Computed values

* ZrCuNi3Ga (space group R3m): r2SCAN+rVV10 (remark: doubtful: the cell and its end members may not have kept one structure) ΔE_mix vs. F-43m ZrNi4Ga and F-43m ZrCu4Ga -7.791 meV atom⁻¹